Calculated properties

amorphous InGaZnO4, O atom (bonded to 2 In and 2 Zn; 3.97 Å from the defect) at interstitial H (charge +1; as a hydroxyl; nearest metals Zn at 2.3 Å, Zn at 2.3 Å, Zn at 2.5 Å, In at 2.6 Å and Ga at 2.9 Å) | r²SCAN (remark: not checked against measurements; a learned potential made the glass; without the cell's charged background, about 0.2 eV higher per unit of positive charge; with the core hole its sign may differ) | initial-state contribution to the O 1s binding energy shift from the average over O atoms in the defect-free film 0.73 eV | initial-state oxygen 1s core-electron binding energy minus that of the same atom without the defect 0.14 eV
amorphous GaZnO_x (Ga/Zn = 1/1), O atom (bonded to 1 Ga and 3 Zn; 2.93 Å from the defect) at an O vacancy (charge 0; the missing O was bonded to 2 Ga and 2 Zn; nearest metals Ga at 1.4 Å, Ga at 1.6 Å, Zn at 2.3 Å, Zn at 2.8 Å and Zn at 2.9 Å) | r²SCAN (remark: not checked against measurements; a learned potential made the glass; with the core hole its sign may differ) | initial-state contribution to the O 1s binding energy shift from the average over O atoms in the defect-free film 0.32 eV | initial-state oxygen 1s core-electron binding energy minus that of the same atom without the defect 0.12 eV